DFT results

At the DFT-r2SCAN level, Pd₂B (Pnnm) (+2% uniaxial strain along [001], other dimensions held) shows a density of electronic states g(E) within roughly 0.2 eV on either side of the Fermi level of 0.270 states/eV per atom, an E_strained − E_unstrained of 4.034 meV per atom and a σ_uniaxial (tensile > 0) of 4.997 GPa.
According to DFT-HSE06, ScZrSi₂Bi₂ (P4mm) has a density of electronic states g(E) within roughly 0.2 eV on either side of the Fermi level of 0.384 states/eV per atom, an isotropic shear modulus μ (Hill approximation) of 64.02 GPa, a polycrystalline Young's modulus (Hill) of 153.6 GPa, a single-crystal elastic constant C11 of 164.3 GPa, a single-crystal elastic constant C12 of 50.32 GPa and a single-crystal elastic constant C13 of 50.29 GPa.
According to DFT-HSE06, TiPd₃Zn₂ (P4/mmm) has a density of electronic states g(E) within roughly 0.2 eV on either side of the Fermi level of 0.252 states/eV per atom, a spin polarization P close to the Fermi level of 25.05 % and a maximum atom-resolved spin moment of 0.767 μB.
According to HISS, Na (Im-3m) (-2.25% biaxial strain in the (111) plane) has a density of electronic states g(E) within roughly 0.2 eV on either side of the Fermi level of 0.409 states/eV per atom and an average vF of 12.10 10⁵ m/s.